compound & symmetry & case & functional & vacuum work function [eV] \\
\hline
SrMgAg & - & (100) film, about 9 Å thick (on the ordered crystal's own axes), with Cu for the outermost Ag & HSE12+SOC & 2.93 \\
tetragonal HfNiGe2 & P4/nmm & (100) face, 5.7 Å slab & r2SCAN meta-GGA & 4.52 \\
monoclinic CrTi2Te4 & C2/m & (110) face, 3.6 Å slab & DFT (PBEsol) & 4.62 \\
tetragonal SrCuGaSi2 & I-4m2 & (100) face, 6.4 Å slab & r2SCAN meta-GGA & 3.88 \\
orthorhombic Ti2NbIn & Cmcm & (001) face, 9.4 Å slab & HSE06 hybrid DFT & 4.36 \\
hexagonal ScNbC2 & P63/mmc & (11-20) face, 6.4 Å slab & r2SCAN meta-GGA & 3.50 \\
hexagonal BaFe2H6 & P6/mmm & (10-11) face, 12.3 Å slab & HSE06 hybrid DFT & 3.42 \\
Y4Ag3Zn & P4/mmm & (110) surface, 10.1 Å film & DFT (PBEsol) & 3.40 \\